{"formula": "cubic Laves phase LaPt2", "case": "compare: mixture", "xc": "LDA against the same mixture relaxed again", "ΔE_LDA vs. competing-phase mixture [meV atom⁻¹]": -36}
{"formula": "MgBeSi2P4", "sg": "I-4", "case": "compare: mixture", "xc": "LDA against the same mixture relaxed again", "ΔE_LDA vs. competing-phase mixture [meV atom⁻¹]": 52}